## Mo at the Σ5 (310)[001] symmetric tilt grain boundary of Cu (fcc), substitutional at Cu site, 1.24 solute atoms/nm²
r²SCAN results
remark: the functionals differ on the solute's moment
magnetic moment of the Mo solute: 1.36 μB